Simulation summary

compound & functional & remark & log10(k1/s⁻¹), forward step, T = 200 °C & log10(k1/s⁻¹), forward step, T = 300 °C & log10(k1/s⁻¹), forward step, T = 400 °C & log10(k_rev/s⁻¹) at 300 °C, per site at unit coverages \\
\hline
the reaction SiCl(CH3)2* → SiClCH3* + CH3* on Ru(0001) & harmonic transition-state theory on rev-vdW-DF2 & this method missed its lab check on barriers & 9.7 & 10.1 & 10.4 & 5.5 \\